Simulation summary

[DD-r²SCANH with spin-orbit coupling] NaBrO3 (#198): minimum direct energy gap less the fundamental gap with the dielectric-dependent hybrid DD-r²SCANH = 0.00 eV